Calculated properties

- Zn2SnO4 (P4122) with F on 3.12% of the O sites (1.5×10²¹ cm⁻³), periodic array of neutral dopants, site beside 3 Zn and 1 Sn, at the undoped r2SCAN lattice, site symmetry 1, no spin-orbit coupling: HSE06 on r2SCAN geometries (remark: not checked against measurements; another form is close in energy, and other methods may prefer it) Fermi level above the conduction band edge (undoped host with as many electrons in rigid bands) 1.385 eV, density of states at the Fermi level (undoped host with as many electrons in rigid bands) 2.2e+21 per eV per cm³
- silicon-doped InSb (F-43m) with a dopant concentration of 2.3×10²⁰ atoms/cm³ (1.56% of the indium replaced), periodic array of neutral dopants, at the undoped r2SCAN+rVV10 lattice, no spin-orbit coupling: r²SCAN (remark: not checked against measurements; the sampled k-points may miss some valleys) Fermi level above the conduction band edge (undoped host with as many electrons in jellium) 0.841 eV
- iodine-doped cubic ZnS (space group F-43m), 6.25% S-site substitution, 1.6×10²¹ cm⁻³, periodic array of neutral dopants, at the undoped r2SCAN lattice, no spin-orbit coupling: HSE06 on r2SCAN geometries (remark: not checked against measurements) Fermi level above the conduction band edge (undoped host with as many electrons in rigid bands) 1.219 eV, density of states at the Fermi level (undoped host with as many electrons in rigid bands) 6.5e+21 per eV per cm³
- γ-InSe (R3m) with Si on 6.25% of the In sites (1.1×10²¹ cm⁻³), bulk layered crystal, periodic array of neutral dopants, site beside 3 Se and 1 In (in its layer's upper half, along z), at the undoped r2SCAN+rVV10 lattice, site symmetry 3m, no spin-orbit coupling: r2SCAN on r2SCAN+rVV10 geometries (remark: not checked against measurements; another form is close in energy, and other methods may prefer it) Fermi level above the conduction band edge (undoped host with as many electrons in rigid bands) 0.857 eV, density of states at the Fermi level (undoped host with as many electrons in rigid bands) 7.6e+21 per eV per cm³
- heavily silicon-doped GaSb (F-43m, 1.1×10²¹ dopant atoms/cm³ on 6.25% of the gallium sites), periodic array of neutral dopants, at the undoped r2SCAN+rVV10 lattice, no spin-orbit coupling: r²SCAN (remark: not checked against measurements; the sampled k-points may miss some valleys) Fermi level above the conduction band edge (undoped host with as many electrons in jellium) 0.645 eV
- α-Ga2O3 (R-3c) with Ta/(Ta+Ga) = 6.25% (2.6×10²¹ cm⁻³), periodic array of neutral dopants, at the undoped r2SCAN lattice, no spin-orbit coupling: LAK on r2SCAN geometries (remark: not checked against measurements; dopant states pin the Fermi level, so the carrier count is an estimate) Fermi level above the conduction band edge (undoped host with as many electrons in rigid bands) 0.760 eV, density of states at the Fermi level (undoped host with as many electrons in rigid bands) 1.2e+21 per eV per cm³
- BP (F-43m) with Ge on 1.56% of the B sites (6.7×10²⁰ cm⁻³), periodic array of neutral dopants, at the undoped r2SCAN lattice, no spin-orbit coupling: r²SCAN (remark: not checked against measurements) Fermi level above the conduction band edge 0.176 eV
- Re-doped InGaZnO4 (R3m, 11.1% of In sites substituted, 1.4×10²¹ cm⁻³), crystal with Ga and Zn in separate layers, periodic array of neutral dopants, at the undoped r2SCAN lattice, no spin-orbit coupling: HSE06 on r2SCAN geometries (remark: not checked against measurements) Fermi level above the conduction band edge 1.304 eV
- Si3Ge (P-4m2) with Te on 3.12% of the Ge sites (3.8×10²⁰ cm⁻³), ordered alloy, periodic array of neutral dopants, at the undoped r2SCAN lattice, no spin-orbit coupling: TASK on r2SCAN geometries (remark: not checked against measurements; the sampled k-points may miss some valleys) Fermi level above the conduction band edge 0.556 eV
- SnO2 (tetragonal, P42/mnm) with 1.04% Br occupancy of the O site (5.7×10²⁰ cm⁻³), periodic array of neutral dopants, at the undoped r2SCAN lattice, site symmetry mm2, no spin-orbit coupling: r²SCAN (remark: not checked against measurements; another form is close in energy, and other methods may prefer it) Fermi level above the conduction band edge (undoped host with as many electrons in rigid bands) 0.899 eV, density of states at the Fermi level (undoped host with as many electrons in rigid bands) 1.2e+21 per eV per cm³
- InN in the P63mc structure containing 4.5×10²⁰ sulfur impurities per cubic centimeter on 1.39% of the nitrogen lattice positions, periodic array of neutral dopants, at the undoped r2SCAN lattice, no spin-orbit coupling: TASK on r2SCAN geometries (remark: not checked against measurements) Fermi level above the conduction band edge 1.167 eV
- lanthanum-doped cubic SrTiO3 (space group Pm-3m), 6.25% Sr-site substitution, 1.0×10²¹ cm⁻³, periodic array of neutral dopants, at the undoped r2SCAN lattice, no spin-orbit coupling: HSE06 on r2SCAN geometries (remark: not checked against measurements; forms that distort the whole host were lower) Fermi level above the conduction band edge (undoped host with as many electrons in jellium) 0.178 eV
- germanium-doped Zn2SnO4 (P4122) (Ge on 3.12% of Zn sites, 7.7 × 10²⁰ Ge atoms per cm³), periodic array of neutral dopants, site beside 6 O, at the undoped r2SCAN lattice, site symmetry 2, no spin-orbit coupling: LAK on r2SCAN geometries (remark: not checked against measurements; another form is close in energy, and other methods may prefer it; the Fermi level is uncertain) Fermi level above the conduction band edge 1.362 eV
- P63mc AlN containing 3.0×10²¹ cm⁻³ of O_N substitutional defects (6.25% of N sites), periodic array of neutral dopants, at the undoped r2SCAN lattice, no spin-orbit coupling: r²SCAN (remark: not checked against measurements) Fermi level above the conduction band edge (undoped host with as many electrons in rigid bands) 1.004 eV, density of states at the Fermi level (undoped host with as many electrons in rigid bands) 1.4e+22 per eV per cm³
- chlorine-doped CdTe (F-43m) with a dopant concentration of 9.0×10²⁰ atoms/cm³ (6.25% of the tellurium replaced), periodic array of neutral dopants, at the undoped r2SCAN+rVV10 lattice, no spin-orbit coupling: HSE06 on r2SCAN geometries (remark: not checked against measurements; the sampled k-points may miss some valleys) Fermi level above the conduction band edge (undoped host with as many electrons in jellium) 1.227 eV
- InP (F-43m) with Hf on 3.12% of the In sites (6.1×10²⁰ cm⁻³), periodic array of neutral dopants, at the undoped r2SCAN+rVV10 lattice, no spin-orbit coupling: r²SCAN (remark: not checked against measurements; dopant states pin the Fermi level, so the carrier count is an estimate) Fermi level above the conduction band edge (undoped host with as many electrons in rigid bands) 0.513 eV, density of states at the Fermi level (undoped host with as many electrons in rigid bands) 3.1e+20 per eV per cm³
- Si3Ge (P-4m2) with Sb on 0.521% of the Si sites (1.9×10²⁰ cm⁻³), ordered alloy, periodic array of neutral dopants, site beside 2 Si and 2 Ge, at the undoped r2SCAN lattice, site symmetry mm2, no spin-orbit coupling: r²SCAN (remark: not checked against measurements; another form is close in energy, and other methods may prefer it; the sampled k-points may miss some valleys) Fermi level above the conduction band edge (undoped host with as many electrons in jellium) 0.225 eV
- α-Ga2O3 (R-3c) with Sn on 6.25% of the Ga sites (2.6×10²¹ cm⁻³), periodic array of neutral dopants, at the undoped r2SCAN lattice, no spin-orbit coupling: TASK on r2SCAN geometries (remark: not checked against measurements) Fermi level above the conduction band edge 1.565 eV
- heavily tellurium-doped BAs (F-43m, 1.1×10²¹ dopant atoms/cm³ on 3.12% of the arsenic sites), periodic array of neutral dopants, at the undoped r2SCAN lattice, no spin-orbit coupling: HSE06 on r2SCAN geometries (remark: not checked against measurements) Fermi level above the conduction band edge (undoped host with as many electrons in rigid bands) 0.307 eV, density of states at the Fermi level (undoped host with as many electrons in rigid bands) 6.7e+21 per eV per cm³
- ZnTe (F-43m) with Br on 1.56% of the Te sites (2.8×10²⁰ cm⁻³), periodic array of neutral dopants, at the undoped r2SCAN+rVV10 lattice, no spin-orbit coupling: r²SCAN (remark: not checked against measurements; the Fermi level is uncertain; the sampled k-points may miss some valleys) Fermi level above the conduction band edge 0.583 eV
- P-4m2 InAlP2 doped with 6.8×10^20 cm^-3 S on P sites (3.12% substitution), ordered alloy, periodic array of neutral dopants, at the undoped r2SCAN lattice, no spin-orbit coupling: TASK on r2SCAN geometries (remark: not checked against measurements) Fermi level above the conduction band edge (undoped host with as many electrons in rigid bands) 0.159 eV, density of states at the Fermi level (undoped host with as many electrons in rigid bands) 4.7e+21 per eV per cm³
- Zn2SnO4 (P4122) with 25% of the Sn sites occupied by W (3.1×10²¹ cm⁻³), periodic array of neutral dopants, at the undoped r2SCAN lattice, no spin-orbit coupling: r²SCAN (remark: not checked against measurements; dopant states pin the Fermi level, so the carrier count is an estimate) Fermi level above the conduction band edge (undoped host with as many electrons in rigid bands) 0.474 eV, density of states at the Fermi level (undoped host with as many electrons in rigid bands) 7.8e+20 per eV per cm³
- wurtzite CdS, space group P6₃mc (No. 186), doped with Al at 1.39% of the Cd sites (2.8×10^20 cm^-3), periodic array of neutral dopants, at the undoped r2SCAN+rVV10 lattice, no spin-orbit coupling: LAK on r2SCAN geometries (remark: not checked against measurements) Fermi level above the conduction band edge (undoped host with as many electrons in rigid bands) 0.625 eV, density of states at the Fermi level (undoped host with as many electrons in rigid bands) 8.5e+20 per eV per cm³
- wurtzite CdSe, space group P6₃mc (No. 186), doped with Br at 2.78% of the Se sites (4.9×10^20 cm^-3), periodic array of neutral dopants, at the undoped r2SCAN+rVV10 lattice, no spin-orbit coupling: r²SCAN (remark: not checked against measurements) Fermi level above the conduction band edge (undoped host with as many electrons in jellium) 1.100 eV
- heavily selenium-doped BP (F-43m, 2.7×10²¹ dopant atoms/cm³ on 6.25% of the phosphorus sites), periodic array of neutral dopants, at the undoped r2SCAN lattice, no spin-orbit coupling: HSE06 on r2SCAN geometries (remark: not checked against measurements) Fermi level above the conduction band edge (undoped host with as many electrons in jellium) 0.486 eV
- SnO2 (P42/mnm) doped on the O site at an atomic ratio I/(I+O) of 3.12% (1.7×10²¹ cm⁻³), periodic array of neutral dopants, at the undoped r2SCAN lattice, site symmetry m, no spin-orbit coupling: HSE06 on r2SCAN geometries (remark: not checked against measurements; the host is distorted throughout the cell; another form is close in energy, and other methods may prefer it) Fermi level above the conduction band edge (undoped host with as many electrons in jellium) 1.672 eV
- beta-Ga2O3 (C2/m) containing 3.2×10²¹ iodine atoms per cubic centimeter in place of 5.56% of its oxygen atoms, periodic array of neutral dopants, site beside 3 Ga (1 of them tetrahedral), at the undoped r2SCAN lattice, no spin-orbit coupling: r²SCAN (remark: not checked against measurements) Fermi level above the conduction band edge 1.702 eV
- sulfur-doped GaP (F-43m) with a dopant concentration of 3.9×10²⁰ atoms/cm³ (1.56% of the phosphorus replaced), periodic array of neutral dopants, at the undoped r2SCAN lattice, no spin-orbit coupling: LAK on r2SCAN geometries (remark: not checked against measurements; the sampled k-points may miss some valleys) Fermi level above the conduction band edge 0.129 eV
- ZnO (P63mc) with P on 2.78% of the Zn sites (1.2×10²¹ cm⁻³), periodic array of neutral dopants, at the undoped r2SCAN lattice, site symmetry m, no spin-orbit coupling: LAK on r2SCAN geometries (remark: not checked against measurements; another form is close in energy, and other methods may prefer it) Fermi level above the conduction band edge (undoped host with as many electrons in jellium) 1.185 eV
- F-doped In2O3 (Ia-3, 4.8×10²⁰ cm⁻³, 1.04% of O sites substituted), periodic array of neutral dopants, at the undoped r2SCAN lattice, no spin-orbit coupling: LAK on r2SCAN geometries (remark: not checked against measurements) Fermi level above the conduction band edge (undoped host with as many electrons in rigid bands) 0.813 eV, density of states at the Fermi level (undoped host with as many electrons in rigid bands) 1.1e+21 per eV per cm³
- I-doped In2O3 (Ia-3, 4.8×10²⁰ cm⁻³, 1.04% of O sites substituted), periodic array of neutral dopants, at the undoped r2SCAN lattice, no spin-orbit coupling: r²SCAN (remark: not checked against measurements) Fermi level above the conduction band edge 0.841 eV
- hafnium-doped Zn2SnO4 (P4122) (Hf on 3.12% of Zn sites, 7.7 × 10²⁰ Hf atoms per cm³), periodic array of neutral dopants, site beside 6 O, at the undoped r2SCAN lattice, no spin-orbit coupling: TASK on r2SCAN geometries (remark: not checked against measurements) Fermi level above the conduction band edge 1.276 eV